rev-vdW-DF2//r2SCAN+rVV10 predicts that the reaction Zr* + 4 F* + 3 Hacac(g) → Zr vacancy + ZrF(acac)3(g) + 3 HF(g) at a top Zr atom (originally bonded to 6 F; already out on the surface, 6.4 Å from its lattice site) on F-covered monoclinic ZrO2(-111), 18.0 F atoms/nm² (restructured surface, 1.33 nm² supercell) (remark: r2SCAN+rVV10 missed its lab check on which materials etch; the surface has many rebuilt forms, and lower ones may exist; the surface is metastable, as it has a lower form) has a net reaction energy per atom removed of 2.11 eV. rev-vdW-DF2//r2SCAN+rVV10 gives the reaction Al* + 3 F* + iPrOH(g) → AlF2(OiPr)(g) + HF(g) at the added Al atom (originally bonded to 5 F) on α-AlF3(01-12) with one extra AlF3 formula unit (surface unit cell of 1.92 nm²) (remark: r2SCAN+rVV10 missed its lab check on which materials etch) a net reaction energy per atom removed of 3.30 eV. HSE06-D3(BJ)//r2SCAN+rVV10 predicts that the reaction Ga* + 3 F* + 3 Zn(C2H5)2(g) → Ga vacancy + Ga(C2H5)3(g) + 3 ZnF(C2H5)(g) at a top Ga atom (originally bonded to 6 F) on GaF3(01-12) (6-fold coordinated site) (surface unit cell of 2.01 nm²) (remark: r2SCAN+rVV10 missed its lab check on which materials etch) has a net reaction energy per atom removed of 3.35 eV. HSE06-D3(BJ)//r2SCAN+rVV10 gives the reaction Sc* + 3 F* + 3 CH3COOH(g) → Sc vacancy + Sc(CH3COO)3(g) + 3 HF(g) at a top Sc atom (originally bonded to 5 F) on ScF3(100) at its fivefold site (1.62 nm² cell) (remark: r2SCAN+rVV10 missed its lab check on which materials etch; includes a rearrangement of the surface; the vacancy's form may be peculiar to r2SCAN+rVV10) a net reaction energy per atom removed of 5.25 eV. r2SCAN+rVV10 predicts that the etch reaction LaCl3(s) + 2 CH3COOH(g) → LaCl(CH3COO)2(g) + 2 HCl(g) of periodic bulk crystal of LaCl3 (P63/m) has a net reaction energy per atom removed of 3.05 eV. HSE06-D3(BJ)//r2SCAN+rVV10 predicts that the etch reaction BaF2(s) + 2 pyridine(g) → BaF2(py)2(g) (py = pyridine) of bulk BaF2 (Fm-3m) (remark: only r2SCAN+rVV10 has a lab check's verdict) has a net reaction energy per atom removed of 2.63 eV. HSE06-D3(BJ)//r2SCAN+rVV10 predicts that the reaction Hf* + 4 F* + 2 Si(CH3)3(OCH3)(g) → Hf vacancy + HfF2(OCH3)2(g) + 2 SiF(CH3)3(g) at a top Hf atom (originally bonded to 6 F) on HfF4(-111) (1.78 nm² cell) (remark: r2SCAN+rVV10 missed its lab check on which materials etch) has a net reaction energy per atom removed of 2.49 eV. HSE06-D3(BJ)//r2SCAN+rVV10 predicts that the reaction Ga* + 3 HCl(g) + N2H4(g) → Ga vacancy holding 3 H + GaCl3(N2H4)(g) at a top Ga atom (originally bonded to 3 O) on adsorbate-free β-Ga2O3(010) (surface unit cell of 1.37 nm²) (remark: not checked against measurements; the surface is metastable, as it has a lower form) has a net reaction energy per atom removed of -5.46 eV. ωB97M-V//r2SCAN+rVV10 predicts that the etch reaction InF3(s) + NMe3(g) → InF3(NMe3)(g) of periodic bulk crystal of InF3 (R-3c) (remark: only r2SCAN+rVV10 has a lab check's verdict) has a net reaction energy per atom removed of 1.74 eV. RPBE//r2SCAN+rVV10 predicts that the etch reaction 1/2 Cu2O(s) + HCl(g) + pyridine(g) → CuCl(py)(g) + 0.5 H2O(g) (py = pyridine) of periodic bulk crystal of Cu2O (Pn-3m) (remark: only r2SCAN+rVV10 has a lab check's verdict) has a net reaction energy per atom removed of -0.87 eV. rev-vdW-DF2//r2SCAN+rVV10 gives the reaction La* + 3 F* + NH3(g) → La vacancy + LaF2(NH2)(g) + HF(g) at a top La atom (originally bonded to 9 F) on LaF3(0001) facet (surface unit cell of 1.33 nm²) (remark: r2SCAN+rVV10 missed its lab check on which materials etch) a net reaction energy per atom removed of 6.85 eV. r2SCAN+rVV10 gives the reaction Hf* + 4 Cl* + NH3(g) → Hf vacancy + HfCl3(NH2)(g) + HCl(g) at a top Hf atom (originally bonded to 4 O and 3 Cl) on Cl-terminated (-111) surface of monoclinic HfO2 with 9.2 Cl atoms per nm² (surface unit cell of 1.31 nm²) (remark: this method missed its lab check on which materials etch; includes the strain of a crowded layer; may include a rearrangement of the surface) a net reaction energy per atom removed of 2.43 eV.